Formula; System; Method; Remark; Electron ionization (EI) cross-section peak energy [eV]
gaseous TeS2; name: tellurium disulfide; binary-encounter-Bethe (BEB) theory on G0W0 levels//ωB97X-D3(BJ); not checked against measurements; 55